Computed values

Formula  Space group  Case  Functional  Result  observed
tetragonal ReO(PO4)  P4/n, No. 85  without spin polarization  DFT-r2SCAN  density 6.37 g/cm^3; E_coh per atom 5.50 eV per atom; Fermi-level density of states 0.727 per eV per atom  -
Ac2ZnTiO6  Fm-3m  -  DFT-r2SCAN  density 8.66 g/cm^3; formation energy with respect to competing phases -11 meV/atom; E_coh per atom 6.28 eV per atom  -
Cs3AlS3  C2/m  -  DFT-r2SCAN  density 3.51 g/cm^3; formation energy with respect to competing phases -34 meV/atom; E_coh per atom 3.57 eV per atom  -
cubic K3VO4  P213, No. 198  -  DFT-r2SCAN  density 2.73 g/cm^3; formation energy with respect to competing phases 17 meV/atom; E_coh per atom 4.68 eV per atom  -
trigonal Pb2SCl2  P-3m1, No. 164  -  r2SCAN+rVV10  density 6.02 g/cm^3; formation energy with respect to competing phases 65 meV/atom; E_coh per atom 3.46 eV per atom  -
orthorhombic PbSe  Cmcm, No. 63  -  r2SCAN+rVV10  density 8.36 g/cm^3; E_coh per atom 3.54 eV per atom  PbSe (Fm-3m): cohesive energy = 523 kJ/mol (heats of formation); PbSe (clausthalite, cubic, Fm-3m): density = 8.1 g/cm³ (single crystal)
K3CaH5  P4/mbm  -  DFT-r2SCAN  density 1.46 g/cm^3; formation energy with respect to competing phases 28 meV/atom; E_coh per atom 2.20 eV per atom  -
tetragonal Cu2ZnI4  I-4, No. 82  -  DFT-r2SCAN  density 5.32 g/cm^3; formation energy with respect to competing phases 14 meV/atom; E_coh per atom 2.45 eV per atom  -
cubic BaTi2Al20  Fd-3m, No. 227  -  DFT-r2SCAN  density 3.20 g/cm^3; formation energy with respect to competing phases 39 meV/atom; E_coh per atom 3.79 eV per atom; Fermi-level density of states 0.29 per eV per atom  -
orthorhombic BaAu2SnS4  I222, No. 23  -  r2SCAN+rVV10  density 6.23 g/cm^3; formation energy with respect to competing phases 24 meV/atom; E_coh per atom 4.07 eV per atom  BaAu2SnS4 (orthorhombic, C2221): density = 6.34 g/cm³ (calculated from lattice parameters)
tetragonal Y2MgNi2  P4/mbm, No. 127  -  DFT-r2SCAN  density 5.25 g/cm^3; formation energy with respect to competing phases 1 meV/atom; E_coh per atom 4.17 eV per atom; Fermi-level density of states 0.68 per eV per atom  -
triclinic Li3AlSe3  P1, No. 1  -  DFT-r2SCAN  density 3.20 g/cm^3; formation energy with respect to competing phases 30 meV/atom; E_coh per atom 3.58 eV per atom  -
monoclinic Zn3(AsO4)2·8H2O  C2/m, No. 12  -  r2SCAN+rVV10  density 3.39 g/cm^3; formation energy with respect to competing phases -8 meV/atom; E_coh per atom 3.81 eV per atom  density = 3.309 g/cm³
InBr  Cmcm  -  r2SCAN+rVV10  density 5.20 g/cm^3; formation energy with respect to competing phases -19 meV/atom; E_coh per atom 2.81 eV per atom  density = 4.96 g/cm³ (orthorhombic, 298 K)
colquiriite-type LiCaGaF6  -  -  DFT-r2SCAN  density 3.53 g/cm^3; formation energy with respect to competing phases -20 meV/atom; E_coh per atom 4.75 eV per atom  -
ErHS  P4/nmm  -  DFT-r2SCAN  density 7.49 g/cm^3; formation energy with respect to competing phases 86 meV/atom  -
rhombohedral MgInCl3  R-3, No. 148  -  r2SCAN+rVV10  density 2.98 g/cm^3; formation energy with respect to competing phases 43 meV/atom; E_coh per atom 3.38 eV per atom  -
tetragonal NbSBr  I-4m2, No. 119  -  DFT-r2SCAN  density 4.94 g/cm^3; E_coh per atom 4.79 eV per atom  -
monoclinic BiCdO2Cl  P21/m, No. 11  -  r2SCAN+rVV10  density 6.81 g/cm^3; formation energy with respect to competing phases 35 meV/atom; E_coh per atom 3.58 eV per atom  -
trigonal KLi3Nb4O8  P-3m1, No. 164  -  DFT-r2SCAN  density 5.65 g/cm^3; formation energy with respect to competing phases 13 meV/atom; E_coh per atom 5.91 eV per atom  -
rhombohedral KScO2  R-3m, No. 166  -  DFT-r2SCAN  density 3.54 g/cm^3; formation energy with respect to competing phases -108 meV/atom; E_coh per atom 5.66 eV per atom  density = 3.46 g/cm³ (α-NaFeO2 type, powder)
monoclinic MgPt8Ag  C2/m, No. 12  -  DFT-PBE  density 17.84 g/cm^3; formation energy with respect to competing phases 35 meV/atom; E_coh per atom 5.07 eV per atom; Fermi-level density of states 1.04 per eV per atom  -
Ti3NiCu2  P4/mmm  -  DFT-r2SCAN  density 6.47 g/cm^3; formation energy with respect to competing phases 67 meV/atom; E_coh per atom 4.58 eV per atom; Fermi-level density of states 0.73 per eV per atom  -
trigonal Ni31Ge6Si6  P321, No. 150  -  DFT-r2SCAN  density 8.51 g/cm^3; E_coh per atom 4.89 eV per atom; Fermi-level density of states 0.615 per eV per atom  -